First-principles data

Task: estimate the r2SCAN result for LaAuSn2 (P2_1/m).
Answer: electronic density of states N(EF) with SO coupling 0.19 per eV per atom

Task: estimate the r2SCAN result for La3Rh2Pt7 (R-3m).
Answer: real part of the dielectric function at 633 nm -5.9 and imaginary part of the dielectric function at 633 nm 27

Task: estimate the r2SCAN result for V8Al4C3N (P-3m1).
Answer: bulk elastic modulus 188 GPa

Task: estimate the r2SCAN result for V4CrPt5 (P4/mmm).
Answer: net magnetization 0.00 μB/atom